Al3GaP2As2 in Amm2, no. 38, -1.6% axial strain in the [100] direction
functional: r2SCAN+D3(BJ)
static dielectric constant: 10.3

BeCd2ZnS4 in R3m, no. 160, -2.4% axial strain in the [11-20] direction
functional: DFT-PBEsol
static dielectric constant: 9.6

SrBi2Al2O7 in R32, no. 155
functional: DFT-r2SCAN
static dielectric constant: 11.7

CdMg3ZnS2Te3 in Cm, no. 8, -0.8% isotropic strain within the (001) plane
functional: DFT-r2SCAN
static dielectric constant: 8.6

YCd2AsO6 in R3, on the lattice of YCd2SbO6
functional: DFT-PBEsol
static dielectric constant: 24.1

Ga2Te3 in I41md, +1.5% biaxial strain in the (001) plane
functional: DFT-r2SCAN
static dielectric constant: 9.2

ZnSe, +2.25% axial strain in the [110] direction
functional: LDA+U
static dielectric constant: 9.6
lab value: unstrained ZnSe (zincblende, F-43m): static permittivity = 9.2

NaZnAsO4 in I-4, +1% uniaxial strain along [100]
functional: DFT-PBEsol
static dielectric constant: 7.3

YLi5F8 in I-4m2, no. 119
functional: DFT-PBEsol
static dielectric constant: 16.9

TeSO6 in R-3, no. 148, constrained to the TeSeO6 lattice
functional: DFT (LDA)
remark: doubtful
static dielectric constant: 31.5

CsSrCO3F in P-6m2, no. 187, +0.75% isotropic strain within the (11-20) plane
functional: r2SCAN+D3(BJ)-ATM
static dielectric constant: 6.5

ThCdNAs in R-3m, no. 166
functional: DFT-PBEsol
remark: doubtful
static dielectric constant: 26.5